{"compound": "hydroxylated m-HfO₂(1̄11) with terminal and bridging OH coverages of 2.3 and 2.3 nm⁻²", "system": "surface O atom (bonded to 2 Hf, and to Al of the adsorbate; 0.7 Å below the adsorbate-free surface's top heavy atom) beside the adsorbed product of the step O-AlMeCl* + H2O → O-AlCl(OH)* + CH4 (earlier: AlMe2Cl monomer binds at O-H and loses Me as CH4), coverage 0.76 × 10¹⁴ cm⁻²", "method": "HSE06 ΔSCF on r2SCAN+rVV10 geometries", "remark": "its lab check passed, but had no case like this; the product may have lower forms", "core-level O 1s binding energy (from the vacuum level of the adsorbate-free surface, calibrated to one measured line) [eV]": 535.29, "core-level O 1s binding-energy shift (relative to the substrate's own line) [eV]": 0.10}
{"compound": "hydroxylated (1̄11) surface of monoclinic ZrO₂ (2.3 terminal OH/nm², 2.3 bridging OH/nm², 2.3 H₂O/nm²)", "system": "C atom (in C2H5Zn; bonded to 3 H and C) of the adsorbed product of the step O-H* + ZnEt2 → O-ZnEt* + C2H6, coverage 0.75 × 10¹⁴ cm⁻²", "method": "r2SCAN ΔSCF on r2SCAN+rVV10 geometries", "remark": "not checked against measurements; the product may have lower forms", "core-level C 1s binding-energy shift (relative to C bonded to 3 H and C in gaseous ZnEt2) [eV]": -0.95, "initial-state part of the C 1s shift (relative to C bonded to 3 H and C in gaseous ZnEt2) [eV]": 0.34, "final-state (screening) part of the C 1s shift (relative to C bonded to 3 H and C in gaseous ZnEt2) [eV]": -1.29}
{"compound": "diamond cubic silicon", "space_group": "Fd3̄m", "system": "substitutional Sb adjacent to substitutional Zn (Sb_Si–Zn_Si), overall spin moment 1 μB when the defect charge is 0, 0 μB when it is -1", "method": "DD-r2SCAN", "transition level above valence band (0/-1) [eV]": 0.30, "transition level below conduction band (0/-1) [eV]": 0.85}
{"compound": "beta-gallium oxide", "space_group": "C2/m", "system": "Ga-site Nb (Nb_Ga), charge +1, spin 1/2, on the Ga site with 6 O at a mean 2.00 Å, about Cs symmetry, nucleus: Ga with 4 O at 1.82 to 1.85 Å, 3.35 Å from the atom with the most spin, mean of 2 alike", "method": "r2SCAN on HSE06 geometries", "quadrupole coupling eQVzz/h of ⁶⁹Ga [MHz]": 16.1, "net spin on the atom (in its Voronoi cell) [electrons]": 0.006}
{"compound": "amorphous In-Ga-Zn oxide (In:Ga:Zn = 1:2:1)", "system": "O atom (bonded to 3 In and 1 Ga; to 3 In without the defect; 2.99 Å from the defect) at interstitial H (charge -1; as H on metal; nearest metals Zn at 1.6 Å, Ga at 1.8 Å, Ga at 2.6 Å, Ga at 3.2 Å and In at 3.2 Å)", "method": "HSE06 on r2SCAN geometries", "remark": "such values missed their lab check; a learned potential made the glass; usually not the lowest form at this charge; includes a lasting rearrangement of the glass", "quadrupole coupling C_Q of ¹⁷O [MHz]": 2.05}
{"compound": "4H-SiC", "space_group": "P63mc", "system": "Be on Si's site next to Be on Si's site, in its lowest form at each charge", "method": "r2SCAN", "remark": "not checked against measurements", "lowest principal value of the elastic dipole (positive if it expands the crystal) (charge -1, Fermi level at the valence band top) [eV]": -8.1, "middle principal value of the elastic dipole (positive if it expands the crystal) (charge -1, Fermi level at the valence band top) [eV]": -3.9, "highest principal value of the elastic dipole (positive if it expands the crystal) (charge -1, Fermi level at the valence band top) [eV]": 6.7}
{"compound": "SiH₃-SiH₃ as a silicon cluster model, Si-Si bond oxidized by Cl₂(aq)", "system": "extra explicit H2O: 3, etchant: 1 mol/L, mechanism: one-step oxidation", "method": "LC-ωPBE-D3(BJ)/SMD//B3LYP-D4", "remark": "this method missed its lab check", "Gibbs energy barrier at 25 °C (largest rise from the reactants or any minimum reached first) [kJ/mol]": 109.9, "log10 of the Eyring rate per bond in s⁻¹ (25 °C, 1 mol/L of etchant)": -6.5}
{"compound": "HZO", "space_group": "Pc", "system": "Hf-site Rh (Rh_Hf), polar orthorhombic phase, Hf and Zr in alternate (001) planes, charge +1, spin 1, about C1 symmetry, nucleus: Zr with 7 O at 2.06 to 2.28 Å, 3.64 Å from the atom with the most spin", "method": "DD-PBE0 on HSE06 geometries", "net spin on the atom (in its Voronoi cell) [electrons]": 0.005}
{"compound": "isolated slab with 6 metal-atom layers built from bulk P21/c ZrO₂ in the (1̄11) orientation", "system": "2 × H₂O on each surface, 2 Gd replacing Zr with 1 O vacancy per 44 Å², dopants in cation layer 1", "method": "r2SCAN+rVV10", "remark": "not checked against measurements; sensitive to the arrangement of H", "change on doping in the vacuum-level step (face near the dopants minus far face) [eV]": -1.47}
{"compound": "SiO2 on Si3N4", "system": "Si atom (bonded to 1 O at 1.62 Å and 3 N at 1.73 to 1.79 Å; bonded to the added O; 3.1 Å into the amorphous Si3N4 from the interface) at interstitial O (charge 0; 2.9 Å into the amorphous Si3N4 from the interface) in a stack", "method": "r2SCAN ΔSCF on HSE06 geometries", "remark": "atoms' shifts narrowly missed their lab check; one small model of the interface; atoms move off their sites; the frozen core made Si's shifts 12% too large in test molecules", "core-level Si 2p binding-energy shift (relative to the same atom without the defect) [eV]": 0.35}
{"compound": "W6 cluster adsorbed on the clean (001) surface of monoclinic WO₃", "system": "adsorbed without reacting with the surface", "method": "HSE06+D3(BJ)//r2SCAN+rVV10", "remark": "the same calculation in r2SCAN+rVV10 missed its lab check; rests on an intact structure that is metastable against reacting with the surface; the program warned about an electronic state; the flat form isn't level", "energy of the heaped or upright form less the flat-lying form [eV]": -2.44}
{"compound": "GaN (wurtzite), In content 8.33% of cation sites", "system": "Ga₄₄In₄N₄₈ SQS (one configuration), (0001) film strained biaxially by +1%, homogeneous +P to -P or reverse switching through the layered hexagonal structure", "method": "HSE06 on r2SCAN+rVV10 geometries", "remark": "not checked against measurements", "switching barrier [meV per formula unit]": 520.2}
{"compound": "Al-doped wurtzite CdS (P6₃mc) with Al on 1.39% of the Cd sites (2.8×10²⁰ cm⁻³)", "system": "ordered doping with neutral centers, lattice parameters constrained to undoped r2SCAN+rVV10 values, excluding spin-orbit coupling", "method": "LAK on r2SCAN geometries", "remark": "the same calculation in HSE06 missed its lab check", "rise of the absorption edge (undoped host with as many electrons in rigid bands) [eV]": 0.715, "optical effective mass (undoped host with as many electrons in rigid bands) [m_e]": 0.317, "unscreened plasma energy (undoped host with as many electrons in rigid bands) [eV]": 1.10}
{"compound": "zircon-type ZrSiO₄", "system": "interstitial Zn (Znᵢ)", "method": "HSE06", "remark": "this charge state isn't settled", "distance from the Zn atom to its nearest neighbour, O (charge +2) [Å]": 1.90, "distance from the Zn atom to its nearest neighbour, O (charge +1) [Å]": 1.94, "distance from the Zn atom to its nearest neighbour, O (charge 0) [Å]": 2.00, "distance from the Zn atom to its nearest neighbour, O (charge -1) [Å]": 2.02, "distance from the Zn atom to its nearest neighbour, O (charge -2) [Å]": 1.92}
{"compound": "amorphous In-Ga-Zn-O (In:Ga:Zn = 1:4:1)", "system": "Ga atom (bonded to 4 O; to 5 O without the defect; 3.70 Å from the defect) at an O vacancy holding one H (charge -1; as H on metal; the missing O was bonded to 3 Ga; nearest metals Ga at 1.5 Å, Ga at 2.1 Å, Ga at 2.4 Å, Ga at 3.7 Å and Ga at 3.8 Å)", "method": "r2SCAN", "remark": "not checked against measurements; a learned potential made the glass; metals trap two of the electrons, and in HSE06 such forms are almost never as stable as charge +1; without the cell's charged background, about 0.2 eV higher per unit of positive charge; with the core hole its sign may differ", "initial-state Ga 1s binding-energy shift (relative to its element's mean in the defect-free film) [eV]": 0.07, "initial-state Ga 1s binding-energy shift (relative to the same atom without the defect) [eV]": 0.17}
{"compound": "cubic ZnS (F-43m) with Al on 6.25% of the Zn sites (1.6×10²¹ cm⁻³)", "system": "periodic array of neutral dopants, at the undoped r2SCAN lattice, no spin-orbit coupling", "method": "LAK on r2SCAN geometries", "remark": "the same calculation in HSE06 missed its lab check; the sampled k-points may miss some valleys", "optical effective mass of the electrons [m_e]": 0.537, "unscreened plasma energy [eV]": 2.03}
{"compound": "the transition state of the gas-phase ligand exchange CoCl2 + SiH2I2 → CoClI + SiH2ClI", "system": "quartet path", "method": "ωB97X-D3(BJ)", "Si-Cl distance (forming bond) [Å]": 2.29, "Si-Cl Mayer bond order (forming bond)": 0.76}
{"compound": "cubic diamond (carbon)", "system": "substitutional Ge adjacent to a C self-interstitial (Ge_C–Cᵢ), charge state -1, Cs symmetry", "method": "PBEsol at r2SCAN's lattice", "remark": "the defect has a further local mode, which wasn't calculated", "bond length C-C (the shortest at the defect) [Å]": 1.329}
{"compound": "reaction Ni(EtCp)* + H* → Ni* + EtCpH* on Al-terminated NiAl(100)", "system": "EtCpH: 1-ethylcyclopentadiene", "method": "optB88-vdW//rev-vdW-DF2", "remark": "this method puts whole depositions too far uphill", "reaction energy (each species adsorbed separately) [eV]": 0.06}
{"compound": "the reaction CH3CCHC(CH2)O* → CH2CCHC(CH2)O* + H* on Ni/Si-terminated NiSi(010) (axes b < a < c)", "method": "harmonic transition-state theory on rev-vdW-DF2", "remark": "this method missed its lab check on barriers", "log10 of the forward rate constant in s⁻¹ (200 °C)": 4.2, "log10 of the forward rate constant in s⁻¹ (300 °C)": 5.6, "log10 of the forward rate constant in s⁻¹ (400 °C)": 6.7, "log10 of the backward rate constant in s⁻¹ (300 °C, per site at unit coverages)": 5.4}
{"compound": "amorphous SiO2 with 4.1 OH per nm²", "system": "etch step (*O)2Si(OH)2 + HF(g) + NH3(g) → (*O)SiF(OH)2 + *OH + NH3(g) (HF breaking the Si-O back bond, with NH3 as the proton's relay), at a site where one Si atom starts bonded to O at 1.60, O at 1.63, O at 1.64, O at 1.64 Å, 1.45 nm² cell", "method": "HSE06-D3(BJ)//r2SCAN+rVV10", "remark": "not checked against measurements; one patch of a glass that a learned potential made; one site of one small amorphous model; the surface is metastable, as it has a lower form", "reaction energy (from the separated reactants to the separated products) [eV]": -0.46, "reaction energy (from the separated reactants to the separated products, at the best site found) [eV]": -0.73, "reaction energy (from the separated reactants to the adsorbed products, before desorption) [eV]": -1.17}
{"compound": "CuAu-I ordered GaInAs₂", "system": "Ga-site Cu (Cu_Ga), overall spin moment 1 μB when the defect charge is -1, 0 μB when it is -2", "method": "DD-r2SCAN", "remark": "such values missed their lab check", "vertical photoionization energy (electron release from charge -2) [eV]": 0.21, "vertical emission energy if radiative (hole capture at charge -2) [eV]": 0.44, "vertical photoionization energy (hole release from charge -1) [eV]": 0.62}
{"compound": "unfunctionalized GaN(101̄0)", "system": "ordered monolayer of the carboxylic acid C12H22O2 (R-COOH → RCOO* + H*, R = undec-10-enyl, H* on a surface anion), Γ = 3.04 molecules nm⁻², 1/cell", "method": "rev-vdW-DF2", "remark": "this kind of calculation missed its lab check", "monolayer thickness (from the uncoated surface's top atom to the molecules', not counting H) [Å]": 10.0}
{"compound": "In-Ga-O in the amorphous phase (In:Ga at. ratio 3:1)", "system": "O atom (bonded to 2 In and 2 Ga; 3.88 Å from the defect) at two interstitial H from a split H2 (charge 0; as one H on metal and a hydroxyl; the metals nearest to either H are In at 1.9 Å, In at 2.4 Å, Ga at 2.4 Å, In at 2.5 Å and In at 2.9 Å)", "method": "r2SCAN", "remark": "such values missed their lab check; a learned potential made the glass", "quadrupole coupling C_Q of ¹⁷O [MHz]": 2.58, "field-gradient asymmetry η": 0.47}